Q: What does PET-MAD-S 1.6 (machine-learned potential) give for Y3RuZn3Ge2 (space group P-62m)?
A: The Voigt–Reuss–Hill shear modulus is 52.48 GPa, the E$_{Hill}$ is 129.1 GPa, the elastic stiffness constant C$_{11}$ is 129.8 GPa, the elastic stiffness constant C$_{12}$ is 35.58 GPa, the elastic stiffness constant C$_{13}$ is 61.14 GPa and the elastic stiffness constant C$_{33}$ is 152.5 GPa.

Task: estimate the PET-OMAD-S (machine-learned potential) result for Ca$_5$In$_4$Al (space group P4/mmm) (on the lattice of Ca5Mg4Al).
Answer: Voigt–Reuss–Hill shear modulus 15.25 GPa, E$_{Hill}$ 38.32 GPa, elastic stiffness constant C$_{11}$ 34.67 GPa, elastic stiffness constant C$_{12}$ 20.38 GPa, elastic stiffness constant C$_{13}$ 23.30 GPa and elastic stiffness constant C$_{33}$ 32.21 GPa

Q: What does PET-OMat-S (machine-learned potential) give for Ni$_3$Sb (space group Pm$\bar{3}$m)?
A: The Voigt–Reuss–Hill shear modulus is 63.32 GPa, the E$_{Hill}$ is 168.6 GPa, the elastic stiffness constant C$_{11}$ is 237.2 GPa, the elastic stiffness constant C$_{12}$ is 131.9 GPa, the elastic stiffness constant C$_{44}$ is 71.67 GPa and the Poisson's ratio (Voigt–Reuss–Hill average) is 0.332.

Task: estimate the SevenNet-0 (machine-learned potential) result for La$_3$Pd$_4$Ag$_4$ (space group Immm) (on the lattice of La3Pd4Zn4).
Answer: Voigt–Reuss–Hill shear modulus 14.04 GPa, E$_{Hill}$ 40.42 GPa, Poisson's ratio (Voigt–Reuss–Hill average) 0.440, speed of sound (longitudinal, polycrystalline) 3.761 km/s, polycrystalline shear wave velocity 1.233 km/s and elastic Debye temperature θ$_D$ 151.9 K